Computed values

Compound; Symmetry; Theory; Bulk modulus [GPa]
RbBaUS₄; I4mm, no. 107; r2SCAN+rVV10; 47